- amorphous InGaZnO_x (In/Ga/Zn molar ratio 2/1/3), Zn atom (bonded to 4 O at 1.83 to 2.25 Å), no defects, quench #7: r2SCAN (remark: such values missed their lab check; a learned potential made the glass) ⁶⁷Zn quadrupole coupling constant (C_Q) -32.6 MHz, EFG tensor asymmetry 0.53
- calcium fluoride (space group Fm3̄m, cubic), Oᵢ diffusion, path: the lowest for long-range travel, charge 0: PBEsol (remark: a rival form or path lies close; not checked against measurements) lowest principal value of the migration dipole tensor, P_saddle − ⟨P_ground⟩ with the ground state averaged over its orientations (positive when it dilates the lattice) 1.0 eV, intermediate principal value of the saddle-point elastic dipole tensor relative to the orientation-averaged ground state (positive = expansive) 4.2 eV, highest principal value of the activation elastic dipole tensor (saddle point minus orientation-averaged ground state, positive for expansion) 4.7 eV
- HfO2 (space group Pca21), N on O's site next to Ta on Hf's site, charge +2, at a 3-fold site of O, C1 symmetry, atom: the defect's N, with 1 O, 1 Ta and 2 Hf as neighbours: r2SCAN Einstein wavenumber ν̃_E in the stiffest direction with the remaining atoms held fixed 689 cm-1, second-highest vibrational wavenumber from the single-atom partial Hessian (all other atoms frozen) 531 cm-1, Einstein wavenumber along the softest principal axis (all other atoms fixed) 452 cm-1
- alpha-quartz silica, technetium atom occupying a silicon lattice site, charge 0, spin 1/2, about C2 symmetry, nucleus: Tc with 4 O at 1.85 to 1.86 Å, part of the defect and with the most spin: PBEsol on HSE06 geometries (remark: transition-metal guests' couplings missed their lab check; the ground state is unsure; the orbital term is left out, and may be large) ⁹⁹Tc Fermi contact coupling -330 MHz, ⁹⁹Tc dipolar hyperfine constant b (A∥ = a + 2b) -129 MHz
- shorted capacitor of tetragonal (P4mm) BaTiO3 (001) on SrO-ended SrRuO3(001) and under TiN(001), 17 cation planes thick, ending in TiO2, cubic perovskite SrRuO3 and rock-salt TiN strained to fit the film, abrupt single-domain model, polarized away from the top interface, reached by spontaneous reversal from the opposite polarity: r²SCAN+rVV10 (remark: the same calculation in HSE06 missed its lab check; the top electrode is strained by up to 6.1%; sensitive to spin; carriers spilled into the film in r2SCAN+rVV10, so barriers and fields reflect a pinned band edge, not the interface) n-type Schottky barrier with polarisation pointing away from the interface -0.02 eV, electron Schottky barrier height with polarization pointing toward the interface 0.08 eV, Schottky barrier for holes ΦBp (P away from the contact) 2.25 eV, hole Schottky barrier height with polarization pointing toward the interface 2.15 eV
- hydroxylated monoclinic ZrO2(-111), with 4.5 bridging OH per nm², C atom (bonded to H and 2 C; one of 5 alike) of intact adsorbed benzaldehyde, coverage 0.75 per nm²: r²SCAN ΔSCF on r²SCAN+rVV10 geometries (remark: not checked against measurements; a bond of the surface opens) core-level C 1s binding-energy shift (relative to C bonded to H and 2 C in gaseous benzaldehyde, a mean over 5 such atoms) -1.21 eV, initial-state part of the C 1s shift (relative to C bonded to H and 2 C in gaseous benzaldehyde, a mean over 5 such atoms) -0.12 eV, final-state (screening) part of the C 1s shift (relative to C bonded to H and 2 C in gaseous benzaldehyde, a mean over 5 such atoms) -1.09 eV
- amorphous InGaZnO_x (In/Ga/Zn molar ratio 1/1/4), O atom (bonded to 1 In and 3 Zn; 3.73 Å from the defect) at interstitial H (charge -1; as a hydroxyl; nearest metals Zn at 2.3 Å, Zn at 2.7 Å, Zn at 2.7 Å, Ga at 2.8 Å and In at 2.8 Å): r2SCAN (remark: such values missed their lab check; a learned potential made the glass; metals trap two of the electrons, and in HSE06 such forms are almost never as stable as charge +1; includes a lasting rearrangement of the glass) oxygen-17 quadrupolar coupling C_Q -2.92 MHz, EFG tensor asymmetry 0.21
- As vacancy close to the interface between Al₂O₃ and the cation-terminated (001) surface of In₀.₅Ga₀.₅As, depth 2.0 Å in In₀.₅Ga₀.₅As from interface 1, upper cation-terminated In₀.₅Ga₀.₅As(001)/Al₂O₃ interface: TASK (remark: one site in one model; includes a wider rearrangement of the stack; the same calculation in HSE06 missed its lab check) defect transition level (+1/-1) above EV of In₀.₅Ga₀.₅As 0.53 eV
- molybdenum (space group Im3̄m, cubic), brittle cleavage along a (100) sheet of Pt solutes occupying Mo lattice sites, 2.52 Pt atoms/nm² (1 per 4 primitive surface cells), charge-neutral supercell, cleaved between atomic layers 1.58 Å apart: RPBE on rescaled r²SCAN geometries (remark: not checked against measurements; may be of another magnetic state) relaxed W_sep (total for the two surfaces) 5.09 J/m2
- amorphous InGaZnO_x (In/Ga/Zn molar ratio 2/3/1), O atom (bonded to 1 In and 2 Ga at 1.83 to 2.24 Å), no defects, quench #5: HSE06 on r²SCAN geometries (remark: such values missed their lab check; a learned potential made the glass) oxygen-17 quadrupolar coupling C_Q 4.00 MHz
- Ga₂O₃ in the amorphous phase, Ga atom (bonded to 4 O; 3.31 Å from the defect) at interstitial H (charge +1; as a hydroxyl; nearest metals Ga at 2.3 Å, Ga at 2.3 Å, Ga at 2.5 Å, Ga at 2.5 Å and Ga at 3.1 Å): LAK on r²SCAN geometries (remark: such values missed their lab check; a learned potential made the glass) ⁷¹Ga QCC (C_Q) 14.7 MHz
- wurtzite aluminum nitride (space group P6₃mc, hexagonal), magnesium atom occupying an aluminum lattice site paired with a scandium atom occupying an aluminum lattice site, charge -1, atom: Mg with 4 N at 2.01 to 2.04 Å, part of the defect: r2SCAN ground-state Bader charge of Mg 1.61 e
- interstitial Mg in amorphous Ru₅₀Ti₅₀, inserted into the largest voids, then relaxed, average over sites: r2SCAN (remark: not checked against measurements; a learned potential made the glass) solution energy relative to bulk Mg 0.72 eV, saddle-point solution energy of the lowest-barrier hop vs. bulk Mg 1.52 eV
- subsurface interstitial C under the Si-terminated C49-TiSi2(021) surface, axes a < c < b, 1.2 C atoms/nm², most stable site up to 2.37 Å deep: rev-vdW-DF2 (remark: this method missed its lab check on pure metals; the real surface would probably be partly covered by its own adatoms) absorption energy (μ_C = E(CH₄) − 2 E(H₂), gas-phase references, exothermic negative) 2.16 eV, E_rel with respect to C_ads 0.87 eV
- gas-phase dissociative ionization e⁻ + CuF(hfac) → Cu(hfac)⁺ + F + 2 e⁻, hfac: hexafluoroacetylacetonato: r²SCAN-D4//ωB97X-D3(BJ) (remark: not checked against measurements) 0 K thermochemical threshold energy 12.45 eV
- hexagonal gallium nitride, beryllium atom occupying a gallium lattice site paired with a nitrogen vacancy defect, total magnetic moment 1 μB for q = +1 and 0 μB for q = 0: r2SCAN (remark: one charge is never the lowest (negative U); such energies were too low in their lab check) vertical transition energy for radiative electron capture, initial charge state +1 1.09 eV, vertical absorption energy for exciting a valence band electron to the defect at charge +1 1.27 eV